Calculated properties

We ran harmonic transition-state theory on rev-vdW-DF2 on the reaction MoO2Cl2* + Si* → MoO2Cl* + SiCl* on Mo(110) precovered with 16.9 Si per nm² (1.12 nm² cell) (remark: this method missed its lab check on clean surfaces' barriers; the surface itself rearranges; the layer rearranges into a higher form than its reference, and a lower one may exist; a ligand has nearly left the adsorbed molecule) and found that its log10 of the forward rate coefficient in s⁻¹ per surface site at 200 °C, for unit coverages of the reactants is 5.2, its log10 of the forward rate coefficient in s⁻¹ per surface site at 300 °C, for unit coverages of the reactants is 6.4 and its log10 of the forward rate coefficient in s⁻¹ per surface site at 400 °C, for unit coverages of the reactants is 7.3.

When the reaction CH2CHCH* → CHCHCH* + H* on Rh(211) is calculated with harmonic transition-state theory on r2SCAN+rVV10//rev-vdW-DF2 (remark: the same calculation in rev-vdW-DF2 missed its lab check on barriers; the slab's lower magnetic state isn't used), the log₁₀ of the forward rate constant kf (s⁻¹) at 200 °C is 10.2, the log₁₀ of the forward rate constant kf (s⁻¹) at 300 °C is 10.7, the log₁₀ of the forward rate constant kf (s⁻¹) at 400 °C is 11.0 and the log10 of the reverse reaction rate per site in s⁻¹ at unit coverages and 300 °C is 6.3.

When the Ru(0001)-mediated conversion of the BOC(CH3)(CHC(CH3)(O)) adsorbate to acetylacetonate and B adspecies (acac: acetylacetonate) is calculated with harmonic transition-state theory on rev-vdW-DF2 (remark: this method missed its lab check on barriers), the log₁₀ of the forward rate constant kf (s⁻¹) at 200 °C is 0.0, the log₁₀ of the forward rate constant kf (s⁻¹) at 300 °C is 2.3, the log₁₀ of the forward rate constant kf (s⁻¹) at 400 °C is 3.9 and the log10 of the reverse reaction rate per site in s⁻¹ at unit coverages and 300 °C is 6.9.

When the loss of one H atom from adsorbed CH3NCH2 to the Ir(111) surface, leaving CH2NCH2* and H* is calculated with harmonic transition-state theory on RPBE//rev-vdW-DF2, the log₁₀ of the forward rate constant kf (s⁻¹) at 200 °C is 4.8, the log₁₀ of the forward rate constant kf (s⁻¹) at 300 °C is 6.3, the log₁₀ of the forward rate constant kf (s⁻¹) at 400 °C is 7.3, the log10 of the reverse reaction rate per site in s⁻¹ at unit coverages and 300 °C is 7.5 and the base-10 logarithm of the reactive sticking coefficient at 300 °C is -5.3.

We ran harmonic transition-state theory on optB88-vdW//rev-vdW-DF2 on the reaction MoOBr2* → MoBr2* + O* on Si-terminated tetragonal MoSi2(112) (remark: the same calculation in rev-vdW-DF2 missed its lab check on barriers) and found that its log₁₀ of the forward rate constant kf (s⁻¹) at 200 °C is 9.7, its log₁₀ of the forward rate constant kf (s⁻¹) at 300 °C is 10.2, its log₁₀ of the forward rate constant kf (s⁻¹) at 400 °C is 10.6 and its log10 of the reverse reaction rate per site in s⁻¹ at unit coverages and 300 °C is 4.9.